| compound | case | method | remark | result |
|---|---|---|---|---|
| a shorted capacitor of polar (Pca21) Hf0.5Zr0.5O2 (001) between Mo(110) electrodes | 8 cation planes thick, ordered alloy, bcc Mo strained to fit the film, abrupt single-domain model, polarization counted from cubic fluorite, with W in place of all the outermost cations and 1 O added for each outermost cation at its top interface, polarized away from the top interface | PBEsol with a finer k-mesh on r2SCAN+rVV10 geometries | the same calculation in HSE06 missed its lab check; the film became distorted at an interface | electron barrier height for polarization directed away from the interface 1.92 eV; conduction-band offset from the electrode Fermi level (P toward the interface) 1.24 eV; hole Schottky barrier height with polarization pointing away from the interface 2.14 eV; Schottky barrier for holes Φ<sub>Bp</sub> (P toward the contact) 2.82 eV |
| tetragonal BaTiO<sub>3</sub>(001) thin film (space group P4mm) with rhodium (001) top and bottom electrodes shorted together | 16 cation planes thick, ending in TiO2 below and BaO above, fcc Rh strained to fit the film, abrupt single-domain model, polarized toward the top interface | HSE06 band edges on the r2SCAN+rVV10 line-up | this method missed its lab check | electron barrier height for polarization directed away from the interface 0.83 eV; conduction-band offset from the electrode Fermi level (P toward the interface) 1.19 eV; hole Schottky barrier height with polarization pointing away from the interface 2.51 eV; Schottky barrier for holes Φ<sub>Bp</sub> (P toward the contact) 2.15 eV |
| a shorted capacitor of wurtzite Al0.67Sc0.33N (0001) between N-ended HfN(111) electrodes | 8 cation planes thick, ordered alloy with zigzag chains of the rarer cation, rock-salt HfN strained to fit the film, abrupt single-domain model | self-consistent HSE06 on r2SCAN+rVV10 geometries | the same calculation in HSE06 missed its lab check; an electrode reconstructed; a hybrid is unreliable in the metal | electron barrier height for polarization directed away from the interface 2.37 eV; conduction-band offset from the electrode Fermi level (P toward the interface) 1.46 eV; hole Schottky barrier height with polarization pointing away from the interface 1.66 eV; Schottky barrier for holes Φ<sub>Bp</sub> (P toward the contact) 2.58 eV |
| ferroelectric o-phase (Pca21) Hf<sub>0.5</sub>Zr<sub>0.5</sub>O<sub>2</sub> (001) layer between two grounded W (110) contacts | 8 cation planes thick, ordered alloy, bcc W strained to fit the film, single domain, polarization counted from cubic fluorite, with Si in place of all the outermost cations at its top interface, polarized toward the top interface | HSE06 band edges on the r2SCAN+rVV10 line-up | this method missed its lab check | electron barrier height for polarization directed away from the interface 1.95 eV; conduction-band offset from the electrode Fermi level (P toward the interface) 1.65 eV; hole Schottky barrier height with polarization pointing away from the interface 3.83 eV; Schottky barrier for holes Φ<sub>Bp</sub> (P toward the contact) 4.12 eV |
| SrIrO<sub>3</sub>(001)/wz-AlN(0001)/SrIrO<sub>3</sub>(001) heterostructure in short circuit with SrO electrode termination at both interfaces | 8 cation layers in the film, cubic perovskite-type SrIrO<sub>3</sub> strained to the film's in-plane lattice, sharp-interface monodomain model | HSE06 band edges on the r2SCAN+rVV10 line-up | this method missed its lab check; an electrode reconstructed; carriers spilled into the film in r2SCAN+rVV10, so barriers and fields reflect a pinned band edge, not the interface | electron barrier height for polarization directed away from the interface 5.11 eV; conduction-band offset from the electrode Fermi level (P toward the interface) 2.09 eV; hole Schottky barrier height with polarization pointing away from the interface 0.46 eV; Schottky barrier for holes Φ<sub>Bp</sub> (P toward the contact) 3.48 eV |
| (001)-oriented ferroelectric BaTiO<sub>3</sub> film (P4mm) sandwiched between short-circuited iridium-terminated IrAl(001) electrodes | 16 cation planes thick, ending in TiO2 below and BaO above, CsCl-type IrAl strained to fit the film, abrupt single-domain model, polarized away from the top interface | TASK on r2SCAN+rVV10 geometries | the same calculation in HSE06 missed its lab check; the electrode is strained by up to 6.2%; carriers spilled into the film in r2SCAN+rVV10, so barriers and fields reflect a pinned band edge, not the interface | electron barrier height for polarization directed away from the interface -0.19 eV; conduction-band offset from the electrode Fermi level (P toward the interface) -0.09 eV; hole Schottky barrier height with polarization pointing away from the interface 2.82 eV; Schottky barrier for holes Φ<sub>Bp</sub> (P toward the contact) 2.71 eV |
| short-circuited TiN(111)/Al<sub>0.67</sub>Sc<sub>0.33</sub>N(0001)/TiN(111) capacitor with a wurtzite film and Ti-terminated electrodes | 8 cation planes thick, ordered alloy with zigzag chains of the rarer cation, rock-salt TiN strained to fit the film, abrupt single-domain model, with 2/3 N added for each outermost cation at its top interface, polarized toward the top interface | LDA on r2SCAN+rVV10 geometries | the same calculation in HSE06 missed its lab check; the electrode is strained by up to 5.6% | electron barrier height for polarization directed away from the interface 0.43 eV; conduction-band offset from the electrode Fermi level (P toward the interface) 1.42 eV; hole Schottky barrier height with polarization pointing away from the interface 2.37 eV; Schottky barrier for holes Φ<sub>Bp</sub> (P toward the contact) 1.38 eV |
| ferroelectric o-phase (Pca21) Hf<sub>0.5</sub>Zr<sub>0.5</sub>O<sub>2</sub> (111) layer between two grounded Ru (0001) contacts | 6 cation planes thick, ordered alloy, hcp Ru strained to fit the film, abrupt single-domain model, polarization counted from cubic fluorite, with 1/2 O added and 1/2 H added for each outermost cation at its top interface, polarized away from the top interface | RPBE on r2SCAN+rVV10 geometries | the same calculation in HSE06 missed its lab check | electron barrier height for polarization directed away from the interface 2.08 eV; conduction-band offset from the electrode Fermi level (P toward the interface) 1.86 eV; hole Schottky barrier height with polarization pointing away from the interface 2.05 eV; Schottky barrier for holes Φ<sub>Bp</sub> (P toward the contact) 2.27 eV |
| short-circuited Mo(110)/HfO<sub>2</sub>(001)/Mo(110) capacitor with a monoclinic (P21/c) film | 8 cation planes thick, clamped to the polar phase's lattice, twofold axis a along the polar phase's long axis, bcc Mo strained to fit the film, abrupt single-domain model | HSE06 band edges on the r2SCAN+rVV10 line-up | this method missed its lab check | mean electron SBH of the two contacts 1.74 eV; (Φ<sub>p</sub>,top + Φ<sub>p</sub>,bottom)/2 4.00 eV |
| ferroelectric orthorhombic (Pca2_1) Hf<sub>0.5</sub>Zr<sub>0.5</sub>O<sub>2</sub>(111) sandwiched between short-circuited Pd(111) electrodes | 6 cation layers thick, ordered alloy, fcc Pd strained to match the film, abrupt interfaces, single domain, polarization relative to cubic fluorite | HSE06 band edges on the r2SCAN+rVV10 line-up | this method missed its lab check | electron barrier height for polarization directed away from the interface 2.78 eV; conduction-band offset from the electrode Fermi level (P toward the interface) 2.60 eV; hole Schottky barrier height with polarization pointing away from the interface 2.97 eV; Schottky barrier for holes Φ<sub>Bp</sub> (P toward the contact) 3.15 eV |
| t-KNbO<sub>3</sub>(001) (space group P4mm) between VN(001) electrodes in short circuit | 17 cation planes thick, ending in KO, rock-salt VN strained to fit the film, abrupt single-domain model, polarity named as it started | r2SCAN+rVV10 | the same calculation in HSE06 missed its lab check; the film lost most of its polarization as it relaxed; carriers spilled into the film in r2SCAN+rVV10, so barriers and fields reflect a pinned band edge, not the interface; rough, as the potential in the film isn't linear | electron barrier height for polarization directed away from the interface -0.52 eV; conduction-band offset from the electrode Fermi level (P toward the interface) -0.54 eV; hole Schottky barrier height with polarization pointing away from the interface 2.45 eV; Schottky barrier for holes Φ<sub>Bp</sub> (P toward the contact) 2.47 eV |
| a shorted capacitor of tetragonal (P4mm) KNbO3 (001) between Co-ended CoAl(001) electrodes | 17 cation planes thick, ending in NbO2, CsCl-type CoAl strained to fit the film, abrupt single-domain model | PBEsol on r2SCAN+rVV10 geometries | the same calculation in HSE06 missed its lab check; sensitive to the k-mesh; carriers spilled into the film in r2SCAN+rVV10, so barriers and fields reflect a pinned band edge, not the interface | electron barrier height for polarization directed away from the interface 0.33 eV; conduction-band offset from the electrode Fermi level (P toward the interface) -0.38 eV; hole Schottky barrier height with polarization pointing away from the interface 1.22 eV; Schottky barrier for holes Φ<sub>Bp</sub> (P toward the contact) 1.92 eV |
| a shorted capacitor of polar (Pca21) ZrO2 (001) between W(110) electrodes | 8 cation planes thick, bcc W strained to fit the film, abrupt single-domain model, polarization counted from cubic fluorite | PBEsol with a finer k-mesh on r2SCAN+rVV10 geometries | the same calculation in HSE06 missed its lab check | electron barrier height for polarization directed away from the interface 1.39 eV; conduction-band offset from the electrode Fermi level (P toward the interface) 1.52 eV; hole Schottky barrier height with polarization pointing away from the interface 2.46 eV; Schottky barrier for holes Φ<sub>Bp</sub> (P toward the contact) 2.33 eV |
| parallel-plate capacitor of wurtzite-type Al<sub>0.67</sub>Sc<sub>0.33</sub>N(0001) with both Al(111) plates grounded | 8 cation planes thick, ordered alloy with zigzag chains of the rarer cation, fcc Al strained to fit the film, abrupt single-domain model, with 1 N added for each outermost cation at its top interface, polarized away from the top interface | PBEsol on r2SCAN+rVV10 geometries | the same calculation in HSE06 missed its lab check; an electrode reconstructed | electron barrier height for polarization directed away from the interface 1.20 eV; conduction-band offset from the electrode Fermi level (P toward the interface) 0.75 eV; hole Schottky barrier height with polarization pointing away from the interface 1.46 eV; Schottky barrier for holes Φ<sub>Bp</sub> (P toward the contact) 1.90 eV |
| (001)-oriented o-ZrO<sub>2</sub> (Pca2_1) between two shorted LaNiO<sub>3</sub>(001) electrodes terminated by LaO planes | 8 cation planes thick, cubic perovskite LaNiO3 strained to fit the film, abrupt single-domain model, polarization counted from cubic fluorite | PBEsol on r2SCAN+rVV10 geometries | the same calculation in HSE06 missed its lab check; the electrode is strained by up to 5.7%; an electrode reconstructed | electron barrier height for polarization directed away from the interface 2.46 eV; conduction-band offset from the electrode Fermi level (P toward the interface) 2.18 eV; hole Schottky barrier height with polarization pointing away from the interface 1.34 eV; Schottky barrier for holes Φ<sub>Bp</sub> (P toward the contact) 1.62 eV |
| tetragonal BaTiO<sub>3</sub>(001) thin film (space group P4mm) with iridium (001) top and bottom electrodes shorted together | 17 cation planes thick, ending in TiO2, fcc Ir strained to fit the film, abrupt single-domain model | TASK on r2SCAN+rVV10 geometries | the same calculation in HSE06 missed its lab check; carriers spilled into the film in r2SCAN+rVV10, so barriers and fields reflect a pinned band edge, not the interface | electron barrier height for polarization directed away from the interface 0.47 eV; conduction-band offset from the electrode Fermi level (P toward the interface) -0.35 eV; hole Schottky barrier height with polarization pointing away from the interface 2.13 eV; Schottky barrier for holes Φ<sub>Bp</sub> (P toward the contact) 2.95 eV |
| polar Pca2_1 HfO<sub>2</sub>(111) slab between the N faces of two MoN(0001) electrodes shorted together | t<sub>FE</sub> = 6 cation layers, MoN (NiAs type) strained to the FE, abrupt interfaces, single domain, P referenced to Fm-3m fluorite | PBEsol with a finer k-mesh on r2SCAN+rVV10 geometries | the same calculation in HSE06 missed its lab check; the electrode is strained by up to 5.9%; an electrode reconstructed | electron barrier height for polarization directed away from the interface 2.96 eV; conduction-band offset from the electrode Fermi level (P toward the interface) 2.77 eV; hole Schottky barrier height with polarization pointing away from the interface 1.38 eV; Schottky barrier for holes Φ<sub>Bp</sub> (P toward the contact) 1.56 eV |
| (001)-oriented ferroelectric PbTiO<sub>3</sub> film (P4mm) sandwiched between short-circuited iridium-terminated IrAl(001) electrodes | 17-cation-layer film, TiO<sub>2</sub> termination, CsCl-structured IrAl strained to the film lattice, abrupt monodomain model | LDA on r2SCAN+rVV10 geometries | the same calculation in HSE06 missed its lab check; the electrode is strained by up to 8.3%; carriers spilled into the film in r2SCAN+rVV10, so barriers and fields reflect a pinned band edge, not the interface | electron barrier height for polarization directed away from the interface 0.49 eV; conduction-band offset from the electrode Fermi level (P toward the interface) -0.25 eV; hole Schottky barrier height with polarization pointing away from the interface 1.12 eV; Schottky barrier for holes Φ<sub>Bp</sub> (P toward the contact) 1.86 eV |
| a shorted capacitor of tetragonal (P4mm) PbTiO3 (001) between SrO-ended SrRuO3(001) electrodes | 17 cation planes thick, ending in TiO2, at -2% biaxial strain, cubic perovskite SrRuO3 strained to fit the film, abrupt single-domain model | LDA on r2SCAN+rVV10 geometries | the same calculation in HSE06 missed its lab check; sensitive to spin; carriers spilled into the film in r2SCAN+rVV10, so barriers and fields reflect a pinned band edge, not the interface | electron barrier height for polarization directed away from the interface 1.40 eV; conduction-band offset from the electrode Fermi level (P toward the interface) -0.47 eV; hole Schottky barrier height with polarization pointing away from the interface 0.16 eV; Schottky barrier for holes Φ<sub>Bp</sub> (P toward the contact) 2.02 eV |
| tetragonal KNbO<sub>3</sub>(001) thin film (space group P4mm) with rhodium (001) top and bottom electrodes shorted together | 17 cation planes thick, ending in NbO2, fcc Rh strained to fit the film, abrupt single-domain model | RPBE on r2SCAN+rVV10 geometries | the same calculation in HSE06 missed its lab check; sensitive to the k-mesh; carriers spilled into the film in r2SCAN+rVV10, so barriers and fields reflect a pinned band edge, not the interface | electron barrier height for polarization directed away from the interface 0.08 eV; conduction-band offset from the electrode Fermi level (P toward the interface) -0.50 eV; hole Schottky barrier height with polarization pointing away from the interface 1.56 eV; Schottky barrier for holes Φ<sub>Bp</sub> (P toward the contact) 2.14 eV |
| polar Pca2_1 Hf<sub>0.5</sub>Zr<sub>0.5</sub>O<sub>2</sub>(001) slab between the Ti faces of two TiN(111) electrodes shorted together | 8 cation planes thick, ordered alloy, rock-salt TiN strained to fit the film, abrupt single-domain model, polarization counted from cubic fluorite, with 1/2 O removed for each outermost cation at its top interface, polarized away from the top interface | PBEsol with a finer k-mesh on r2SCAN+rVV10 geometries | the same calculation in HSE06 missed its lab check; the film became distorted at an interface | electron barrier height for polarization directed away from the interface 0.87 eV; conduction-band offset from the electrode Fermi level (P toward the interface) 0.43 eV; hole Schottky barrier height with polarization pointing away from the interface 3.14 eV; Schottky barrier for holes Φ<sub>Bp</sub> (P toward the contact) 3.58 eV |
| tetragonal PbZr<sub>0.5</sub>Ti<sub>0.5</sub>O<sub>3</sub>(001) thin film (space group P4mm) with platinum (001) top and bottom electrodes shorted together | 17 cation planes thick, ending in PbO, ordered alloy, fcc Pt strained to fit the film, abrupt single-domain model | PBEsol on r2SCAN+rVV10 geometries | the same calculation in HSE06 missed its lab check | electron barrier height for polarization directed away from the interface 1.65 eV; conduction-band offset from the electrode Fermi level (P toward the interface) 1.22 eV; hole Schottky barrier height with polarization pointing away from the interface 0.74 eV; Schottky barrier for holes Φ<sub>Bp</sub> (P toward the contact) 1.18 eV |
| parallel-plate capacitor of wurtzite-type Al<sub>0.67</sub>Sc<sub>0.33</sub>N(0001) with both Pt(111) plates grounded | 8 cation planes thick, ordered alloy with zigzag chains of the rarer cation, fcc Pt strained to fit the film, abrupt single-domain model, with 1/3 N removed and 1/3 O added for each outermost cation at its top interface, polarized toward the top interface | LDA on r2SCAN+rVV10 geometries | the same calculation in HSE06 missed its lab check | electron barrier height for polarization directed away from the interface 1.45 eV; conduction-band offset from the electrode Fermi level (P toward the interface) 1.14 eV; hole Schottky barrier height with polarization pointing away from the interface 1.23 eV; Schottky barrier for holes Φ<sub>Bp</sub> (P toward the contact) 1.54 eV |
| a shorted capacitor of tetragonal (P4mm) PbTiO3 (001) between Pt(001) electrodes | 17 cation planes thick, ending in PbO, fcc Pt strained to fit the film, abrupt single-domain model, with La in place of all the outermost cations at its top interface, polarized away from the top interface | HSE06 band edges on the r2SCAN+rVV10 line-up | this method missed its lab check; a band edge is near the Fermi level in r2SCAN+rVV10, so carriers may spill into the film | electron barrier height for polarization directed away from the interface 2.27 eV; conduction-band offset from the electrode Fermi level (P toward the interface) 1.42 eV; hole Schottky barrier height with polarization pointing away from the interface 0.65 eV; Schottky barrier for holes Φ<sub>Bp</sub> (P toward the contact) 1.50 eV |
| parallel-plate capacitor of wurtzite-type AlN(0001) with both Rh(111) plates grounded | single-domain film of 8 cation layers, abrupt interfaces, fcc-Rh coherently strained to the film | PBEsol in Quantum ESPRESSO on r2SCAN+rVV10 geometries | the same calculation in HSE06 missed its lab check | electron barrier height for polarization directed away from the interface 2.84 eV; conduction-band offset from the electrode Fermi level (P toward the interface) 2.79 eV; hole Schottky barrier height with polarization pointing away from the interface 1.37 eV; Schottky barrier for holes Φ<sub>Bp</sub> (P toward the contact) 1.42 eV |
| polar Pca2_1 Hf<sub>0.5</sub>Zr<sub>0.5</sub>O<sub>2</sub>(001) slab between the Zr faces of two ZrB<sub>2</sub>(0001) electrodes shorted together | 8-cation-layer film, cation-ordered, ZrB<sub>2</sub> electrodes (AlB<sub>2</sub> structure) strained to the film's lattice, monodomain, sharp interfaces, polarization referenced to the cubic fluorite phase | TASK on r2SCAN+rVV10 geometries | the same calculation in HSE06 missed its lab check; the film became distorted at an interface | electron barrier height for polarization directed away from the interface 1.08 eV; conduction-band offset from the electrode Fermi level (P toward the interface) 0.58 eV; hole Schottky barrier height with polarization pointing away from the interface 4.24 eV; Schottky barrier for holes Φ<sub>Bp</sub> (P toward the contact) 4.75 eV |
| polar o-phase (Pca21) Hf<sub>0.5</sub>Zr<sub>0.5</sub>O<sub>2</sub>(001) with IrAl(110) top and bottom contacts shorted together | 8-cation-layer film, cation-ordered, IrAl electrodes (CsCl structure) strained to the film's lattice, monodomain, sharp interfaces, polarization referenced to the cubic fluorite phase | LDA on r2SCAN+rVV10 geometries | the same calculation in HSE06 missed its lab check | electron barrier height for polarization directed away from the interface 1.84 eV; conduction-band offset from the electrode Fermi level (P toward the interface) 1.84 eV; hole Schottky barrier height with polarization pointing away from the interface 2.16 eV; Schottky barrier for holes Φ<sub>Bp</sub> (P toward the contact) 2.17 eV |
| a shorted capacitor of polar (Pca21) ZrO2 (001) between IrAl(110) electrodes | 8 cation planes thick, CsCl-type IrAl strained to fit the film, abrupt single-domain model, polarization counted from cubic fluorite | RPBE on r2SCAN+rVV10 geometries | the same calculation in HSE06 missed its lab check; sensitive to the k-mesh | electron barrier height for polarization directed away from the interface 1.71 eV; conduction-band offset from the electrode Fermi level (P toward the interface) 1.83 eV; hole Schottky barrier height with polarization pointing away from the interface 2.25 eV; Schottky barrier for holes Φ<sub>Bp</sub> (P toward the contact) 2.13 eV |
| polar Pca2_1 Hf<sub>0.5</sub>Zr<sub>0.5</sub>O<sub>2</sub>(001) slab between the V faces of two VN(111) electrodes shorted together | thickness: 8 cation planes, alloy: ordered, electrodes: VN (B1) strained to the film, model: abrupt single-domain, P reference: cubic fluorite | r2SCAN+rVV10 | the same calculation in HSE06 missed its lab check | electron barrier height for polarization directed away from the interface 1.26 eV; conduction-band offset from the electrode Fermi level (P toward the interface) 1.57 eV; hole Schottky barrier height with polarization pointing away from the interface 3.36 eV; Schottky barrier for holes Φ<sub>Bp</sub> (P toward the contact) 3.04 eV |
| polar Pca2_1 HfO<sub>2</sub>(001) slab between the N faces of two TaN(111) electrodes shorted together | film thickness 8 cation planes, misfit strain taken up by rock-salt TaN, sharp interfaces, no domain walls, P measured from cubic fluorite | TASK on r2SCAN+rVV10 geometries | the same calculation in HSE06 missed its lab check; an electrode reconstructed | electron barrier height for polarization directed away from the interface 2.10 eV; conduction-band offset from the electrode Fermi level (P toward the interface) 3.81 eV; hole Schottky barrier height with polarization pointing away from the interface 3.85 eV; Schottky barrier for holes Φ<sub>Bp</sub> (P toward the contact) 2.14 eV |
| short-circuited TiN(111)/Ga<sub>0.67</sub>Sc<sub>0.33</sub>N(0001)/TiN(111) capacitor with a wurtzite film and N-terminated electrodes | monodomain ordered-alloy ferroelectric (zigzag minority-cation chains) 8 cation layers thick, B1 TiN constrained to its in-plane lattice, abrupt interfaces | r2SCAN+rVV10 | the same calculation in HSE06 missed its lab check | electron barrier height for polarization directed away from the interface 2.86 eV; conduction-band offset from the electrode Fermi level (P toward the interface) 2.25 eV; hole Schottky barrier height with polarization pointing away from the interface 0.58 eV; Schottky barrier for holes Φ<sub>Bp</sub> (P toward the contact) 1.19 eV |
| tetragonal PbTiO<sub>3</sub>(001) thin film (space group P4mm) with aluminum (001) top and bottom electrodes shorted together | 17 cation planes thick, ending in TiO2, fcc Al strained to fit the film, abrupt single-domain model | TASK on r2SCAN+rVV10 geometries | the same calculation in HSE06 missed its lab check; sensitive to the k-mesh; carriers spilled into the film in r2SCAN+rVV10, so barriers and fields reflect a pinned band edge, not the interface | electron barrier height for polarization directed away from the interface -0.07 eV; conduction-band offset from the electrode Fermi level (P toward the interface) -0.21 eV; hole Schottky barrier height with polarization pointing away from the interface 2.56 eV; Schottky barrier for holes Φ<sub>Bp</sub> (P toward the contact) 2.70 eV |